N12 predicts that intermetallic Ca6IrAg5(1 0 0) (space group Cmmm) (thickness t = 7.6 Å) (remark: doubtful) has a density of electronic states g(E) within roughly 0.2 eV on either side of the Fermi level of 0.463 states/eV per atom.

LDA predicts that intermetallic Zr2TiZn3(1 0 1) (space group P4/mmm) (thickness t = 9.2 Å) has a density of electronic states g(E) within roughly 0.2 eV on either side of the Fermi level of 1.104 states/eV per atom.